Computed values

AlCl2/Ni(111) adsorption system / optB88-vdW//rev-vdW-DF2 (remark: the same calculation in rev-vdW-DF2 missed its lab check; some starts fell apart, so it may be short-lived) / formation energy (against Al(s), HCl(g) and H2(g)) -3.92 eV
planar-constrained hexagonal h-GaN with 33.3% of the cations replaced by Er, relaxed lattice parameters and positions (zero stress), one Ga32Er16N48 SQS, no configurational averaging / r2SCAN meta-GGA (remark: not checked against measurements) / lattice constant a 3.529 Å / lattice constant c 4.801 Å
gaseous Ir(EtCp)(CO)2, name: dicarbonyl(ethylcyclopentadienyl)iridium / ωB97M-V without VV10//ωB97X-D3(BJ) / dipole moment 3.85 D
the gas-phase reaction [LuEt3]2 → 2 LuEt3 / a collision-limit estimate on ωB97M(2)//PBE0-D3(BJ) (remark: not checked against measurements) / log10 of an upper bound on the high-pressure rate constant in s⁻¹ (200 °C) -5.9 / log10 of an upper bound on the high-pressure rate constant in s⁻¹ (300 °C) -1.5 / log10 of an upper bound on the high-pressure rate constant in s⁻¹ (400 °C) 1.7
methylated amorphous SiO2 with 2.8 × 10¹⁴ Si-CH3/cm² and 1.4 × 10¹⁴ OH/cm² (SiOCH model), reaction O-H* + SiH(NMe2)3 → O-Si(NMe2)3* + H2 (SiH(NMe2)3 = tris(dimethylamino)silane), lateral cell area 1.45 nm², under 10 Pa of gas / transition-state theory on rev-vdW-DF2//r²SCAN+rVV10 (remark: this method missed its lab check on sticking probabilities; one patch of a glass that a learned potential made; the slab may have a lower form; with estimated vibrations) / log10 of the rate constant of the reaction from the adsorbed state in s⁻¹ (250 °C) -5.2
O3 adsorbed on θ-TaN(0001), with a full layer of NH in the places of the next N, coverage 1.12 per nm², reacted: split into O (on Ta) and O2H (with H from the surface, on Ta), 1 O-O bond opened / rev-vdW-DF2 (remark: not checked against measurements; an idealized termination; other products may be lower) / reactive adsorption energy from the gas (negative if exothermic) -4.67 eV
single gas-phase pair of neutral He and Tl atoms, state: lowest found, energy reference: free atoms / scalar-relativistic LDA (remark: not checked against measurements) / interaction energy (0.1 Å apart) 9837.0 eV / interaction energy (0.125 Å apart) 6695.2 eV / interaction energy (0.15 Å apart) 4759.7 eV / interaction energy (0.2 Å apart) 2645.7 eV / interaction energy (0.25 Å apart) 1633.7 eV / interaction energy (0.3 Å apart) 1083.9 eV
gaseous MnMe(CO)⁺, sextet, cation of: carbonyl(methyl)manganese / ωB97X-D3(BJ) / Hirshfeld charge on the Mn atom 0.79 e / Hirshfeld charge on the methyl ligand -0.07 e / Hirshfeld charge on the carbonyl ligand 0.28 e / Hirshfeld spin population on the Mn atom 4.88 / Hirshfeld spin population on the methyl ligand 0.06 / Hirshfeld spin population on the carbonyl ligand 0.06
monoclinic HfO2, missing O atom (VO), charge -2, spin 1, on the O site with 4 Hf at a mean 2.20 Å, about C1 symmetry, nucleus: Hf with 6 O at 2.10 to 2.26 Å, with the most spin / HSE06 hybrid DFT (remark: hardly checked against measurements for such a metal; the ground state is unsure; the orbital term is left out, and may be large; the isotropic part lacks core polarization) / principal ¹⁷⁷Hf hyperfine value (smallest in size) 18.6 MHz / principal ¹⁷⁷Hf hyperfine value (middle in size) 27.0 MHz / principal ¹⁷⁷Hf hyperfine value (largest in size) 28.0 MHz
CoSi2 (space group No. 225), Cu impurity, rich conditions defined by equilibrium with the elemental solids or by vacancy formation energies falling to zero, other intermetallic or compound phases disregarded / PBEsol on r²SCAN geometries (remark: the same calculation in r2SCAN missed its lab check; this route is in doubt) / equilibrium activation energy of diffusion by Co vacancies, from its most stable site (Co-rich) 5.80 eV / equilibrium activation energy of diffusion by Si vacancies, from its most stable site (Co-rich) 3.38 eV / equilibrium activation energy of diffusion by Co vacancies, from its most stable site (Si-rich) 3.24 eV / equilibrium activation energy of diffusion by Si vacancies, from its most stable site (Si-rich) 6.03 eV
bare alpha-Al2O3 (0001), surface Al atom (bonded to 3 O, and to Cl of the adsorbate; 0.5 Å above the adsorbate-free surface's top heavy atom) beside reacted GeCl4 (split into Cl3Ge (on Al and O) and Cl (on Al)), coverage 0.73 × 10¹⁴ cm⁻² / r²SCAN on r²SCAN+rVV10 geometries (remark: other products may be lower) / Bader charge of Al (ground state) 2.47 e / Bader charge of Al (with the core hole, counting its charge) 2.90 e
Co_5 on clean ZrN(100), without surface reaction / r²SCAN+rVV10 (remark: this method missed its lab check; the flat form isn't level) / energy of the heaped or upright form less the flat-lying form -0.91 eV
substitutional N at the O site in a-InGaZnO with In:Ga:Zn = 2:2:1, averaged over sites, Fermi level at E_C, chemical potentials from ½N2 and ½O2 / DD-PBE0 (remark: a learned potential made the glass; not checked against measurements, and a related check on crystals missed) / formation energy (charge +1) 6.07 eV / formation energy (charge -1) 3.53 eV
dissociation of PHF into PH and F in the gas phase / ωB97M-V//ωB97X-D3(BJ) (remark: not checked against measurements) / bond dissociation energy at 0 K 4.77 eV
Ti_Zr in free-standing monolayer 1T-ZrS2 / HSE06 hybrid DFT (remark: a lower bound, as the guest's own compounds aren't counted; not checked against measurements) / formation energy when neutral (Zr-rich, with Ti from hcp Ti) 1.06 eV / formation energy when neutral (S-rich, with Ti from hcp Ti) -4.23 eV
the gas-phase reaction HfCpCl3 + cyclo[NHSiH2NHSiH2] → Hf(NHSiH2NHSiH2Cl)CpCl2, second reactant: a molecular model of a silazane ring of two Si; surface modeled: silicon nitride / ωB97X-D3(BJ) (remark: a structure keeps a stray imaginary mode) / Si-N distance (reacting bond in the second reactant) 1.73 Å / Si-N Mayer bond order (reacting bond in the second reactant) 1.05 / Hirshfeld charge on the Si at the reaction site in the second reactant 0.42 e